Calculated properties

formula  symmetry  method  remark  energy of mixing from Bi2OSe2 and Sb2OSe2 in the Cmc21 structure [meV/atom]
BiO₂Sb₃Se₄  Cm, monoclinic  r2SCAN+D3(BJ)-ATM  doubtful: it includes the strain energy of another functional's geometry  12.36
BiSbOSe2  Cmc21  SevenNet-l3i5 (machine-learned potential)  doubtful: the cell and its end members may not have kept one structure  14.55